1. C18H8N2 (P21/c): r²SCAN+rVV10 energy offset between the first and second valence bands 0.00 eV
2. Rb2CuAuBr6 (I4/mmm): r²SCAN+rVV10 energy offset between the first and second valence bands 0.76 eV
3. ErTmW2N6 (C2/c): r2SCAN energy offset between the first and second valence bands 0.16 eV
4. CsLiMgS2 (C2/m): r²SCAN+rVV10 energy offset between the first and second valence bands 0.00 eV
5. Cs2NbSBr5 (I4mm): r²SCAN+rVV10 energy offset between the first and second valence bands 0.00 eV
6. KTbMgBr6 (P-31c): r²SCAN+rVV10 energy offset between the first and second valence bands 0.00 eV
7. CsBi3Se5 (Pnma): r²SCAN+rVV10 energy offset between the first and second valence bands 0.00 eV
8. LaHPo (P-6m2): r2SCAN energy offset between the first and second valence bands 0.00 eV
9. Tl3TmBi2Se6 (C2/m): r²SCAN+rVV10 energy offset between the first and second valence bands 0.77 eV
10. CsKLiBi (R3m): r²SCAN+rVV10 energy offset between the first and second valence bands 0.00 eV
11. Sr2CdAsP (Cmc21): r²SCAN+rVV10 energy offset between the first and second valence bands 0.12 eV
12. RbLiLaBr5 (C2/c): r²SCAN+rVV10 energy offset between the first and second valence bands 0.00 eV
13. SrLaAgTeSe2 (Cmcm): r²SCAN+rVV10 energy offset between the first and second valence bands 0.04 eV
14. RbAl(SeO3)(SeO4) (R-3m): r2SCAN energy offset between the first and second valence bands 0.01 eV
15. BaV2SiO8 (C2/m): r2SCAN energy offset between the first and second valence bands 0.29 eV
16. grumiplucite (Bi2HgS4) (C2/m): r²SCAN+rVV10 energy offset between the first and second valence bands 0.02 eV